First-principles data

At the r2SCAN's harmonic phonons, and in part a learned potential's expansion of a structure that it relaxed and DFT didn't level, AcSCl (F-43m) shows a zero-point renormalisation (ZPR) of the bandgap using r2SCAN phonons of -244 meV, a zero-point plus thermal band-gap renormalisation at 300 K (r²SCAN phonons) of -488 meV and a temperature derivative of the energy gap at T ≈ 300 K, with r²SCAN phonons of -1.162 meV/K. At the r2SCAN's harmonic phonons, and in part a learned potential's expansion of a structure that it relaxed and DFT didn't level, L21 AlTaFe2 shows a zero-point renormalisation (ZPR) of the bandgap using r2SCAN phonons of -45 meV, a zero-point plus thermal band-gap renormalisation at 300 K (r²SCAN phonons) of -74 meV and a temperature derivative of the energy gap at T ≈ 300 K, with r²SCAN phonons of -0.171 meV/K.